TM run on ordered Cs₂SnBr₁.₅Cl₀.₅I₂ (C2/m) (remark: doubtful: it includes the strain energy of another functional's geometry) finished: enthalpy of mixing ΔH_mix from the I4/mmm end members Cs₂SnCl₂I₂ and Cs₂SnBr₂I₂ = 0.825 meV atom⁻¹
B1WC run on ordered Cs₂SnBr₀.₅Cl₁.₅I₂ (C2/m) (remark: doubtful: it includes the strain energy of another functional's geometry) finished: enthalpy of mixing ΔH_mix from the I4/mmm end members Cs₂SnCl₂I₂ and Cs₂SnBr₂I₂ = 0.762 meV atom⁻¹